Si(100)-(2×1)-H phase with all dimers doubly occupied as H–Si–Si–H, band of the symmetric C-H stretch of CH3 bonded to C (mixed with the antisymmetric C-H stretch of CH3 bonded to O; 2 modes per cell) at the reacting site after the step Si-H* + Hf(MeCp)2Me(OMe) → Si-Hf(MeCp)2(OMe)* + CH4, cell covering 1.2 square nanometres | DFT (PBEsol) (remark: the product may have lower forms) | harmonic wavenumber (intensity-weighted mean): 2946 cm-1
hydroxylated α-cristobalite SiO$_{2}$(101) (single silanols, 4.9 OH/nm²), band of the Si-O stretch of OH bonded to Hf and Si (one mode per cell) at the reacting site before the step O-Hf(OMe)3* → O-HfH(OMe)2* + H2C=O (earlier: Hf(OMe)4 monomer binds at O-H and loses OMe as MeOH), cell covering 1.6 square nanometres | r2SCAN+rVV10 (remark: such values missed their lab check in r2SCAN+rVV10) | harmonic wavenumber: 853 cm-1 | harmonic wavenumber with D in place of H: 858 cm-1
(0001)-oriented β-Si$_{3}$N$_{4}$ with 6.0 OH and 6.0 NH surface species per nm², band of the bend of NH bonded to two Si (the higher in wavenumber of 2 such; 2 modes per cell) at the reacting site before the step O-H* + HfCl4 → O-HfCl3* + HCl, cell covering 1.5 square nanometres | DFT (PBEsol) (remark: such values missed their lab check in r2SCAN+rVV10) | harmonic wavenumber (intensity-weighted mean): 1166 cm-1
wurtzite gallium mononitride (P6$_{3}$mc), $\mathrm{Li_{i}}$-$\mathrm{Fe_{Ga}}$ complex, charge 0, Cs symmetry, local vibrational mode: the highest of 6 | HSE06 at r2SCAN's lattice | harmonic wavenumber: 779 cm-1